compound  symmetry  case  functional  remark  result
Zr4SiN5  R-3m, No. 166  -  r2SCAN+rVV10  doubtful: it includes the strain energy of another functional's geometry  heat of formation -1.55 eV/atom
Bi2SiN2O2  P-3m1, No. 164  lattice parameters set to Bi2CN2O2 values  evGW0@r2SCAN  -  theoretical Eg^dir 1.620 eV; median optical excitation energy 5.579 eV
ZrAg5  P4/mmm, No. 123  -  TPSS  -  density of states N(E) averaged over approximately EF ± 0.2 eV 0.478 states/eV per atom
ordered Ge0.75Sn0.25Se0.5Te0.5  P4mm, No. 99  -1.6% [110] uniaxial strain  hybrid DFT (HSE06)  -  length of lattice vector a 4.142 angstrom; unit-cell edge length c 12.05 angstrom; crystal density 6.022 g cm⁻³; mean nearest-neighbour distance 2.707 angstrom; shortest Sn–neighbor distance in the first coordination shell 2.918 angstrom; largest Sn–ligand distance in the first coordination shell 3.147 angstrom
Fe3GaN  Cmcm, No. 63  +0.5% (001) biaxial strain  DFT-PBEsol  -  atomic volume 10.3 Å^3/atom
MnP-type IrSi  Pnma  -  OFR2  -  density of states N(E) averaged over approximately EF ± 0.2 eV 0.454 states/eV per atom
ordered TiCoSi0.5Ge0.5  Pmc2_1, No. 26  Pmc21 ordering, 25% unlike pairs  DFT-PBEsol  -  atomic volume 13.0 Å^3/atom
CaCrCoC2  I-4m2, No. 119  -  PBEsol+SOC  -  total magnetic moment per atom 0.13 μB/atom
Ca2TaN3  C2/m, No. 12  -  DFT (r2SCAN)  -  theoretical Eg^dir 1.746 eV
HfTiNbGe  P4mm, No. 99  -  hybrid DFT (HSE06)  -  softest optical mode frequency at q = 0 (negative if unstable) 132.7 cm-1
LuPt3Ge  P4mm, No. 99  -  DFT-PBEsol  -  elastic stiffness coefficient c33 218.5 GPa; elastic stiffness coefficient c44 27.01 GPa; νH 0.341; longitudinal acoustic velocity (polycrystalline average) 3.647 km s⁻¹; polycrystalline transverse sound velocity 1.790 km s⁻¹; Debye temperature from elastic constants 227.6 K
ZrRh4Ga3  R-3m, No. 166  +2% (0001) biaxial strain  PET-MAD-S 1.6 (machine-learned potential)  -  elastic strain energy 9.335 meV atom⁻¹; half-trace of the in-plane stress tensor (compression negative) 5.040 GPa
Mo2Co5NiAl4  I4/mmm, No. 139  -  EAM (force field)  doubtful: it relaxed to a cell whose proportions differ from the given one's by over 8%  softest optical mode frequency at q = 0 (negative if unstable) 92.16 cm-1
La2Cu2Cd  Immm, No. 71  -  DFT (r2SCAN)  -  density of states N(E) averaged over approximately EF ± 0.2 eV 0.706 states/eV per atom
LaPdCuLi  R3m  -  PET-OMat-S (machine-learned potential)  -  bulk modulus 57 GPa
C6H10Cl4N4Sn  P-1, No. 2  -  rVV10  -  atomic volume 13.5 Å^3/atom